{"formula": "anatase TiO2:V,N (1 V replacing Ti, 1 N replacing O, 16-formula-unit cell)", "case": "lowest-energy configuration found, zero stress, space group Pm, axes of the ideal anatase cell with a ≤ b", "xc": "DFT (LDA)", "remark": "not checked against measurements; includes local shifts around the defects", "mean polar displacement of Ti along a [Å]": 0.000, "mean polar displacement of Ti along b [Å]": 0.003, "mean polar displacement of Ti along c [Å]": 0.002, "ionic polarization from formal charges [μC/cm²]": 4.5}